First-principles data

Calculations on LuNiPb (space group P63mc) with PBEsol+DMFT yield a largest persistent d-electron local moment in the paramagnet of 0.127 Bohr magnetons, a largest instantaneous d-shell magnetic moment of 0.997 Bohr magnetons and a quasiparticle mass enhancement 1/Z of 1.290. With PBEsol+DMFT, we obtain for FeCoZn (space group P63/mmc, no. 194) a largest persistent d-electron local moment in the paramagnet of 2.273 Bohr magnetons and a largest instantaneous d-shell magnetic moment of 2.557 Bohr magnetons. Calculations on VNi2Te6 (space group C2/m, no. 12) (under 3 GPa pressure) with PBEsol+DMFT yield a largest persistent d-electron local moment in the paramagnet of 1.871 Bohr magnetons and a largest instantaneous d-shell magnetic moment of 2.474 Bohr magnetons. Calculations on Ti2SnN (space group P63/mmc, no. 194) with PBEsol+DMFT yield a largest persistent d-electron local moment in the paramagnet of 0.171 Bohr magnetons, a largest instantaneous d-shell magnetic moment of 1.574 Bohr magnetons and a quasiparticle mass enhancement 1/Z of 1.219.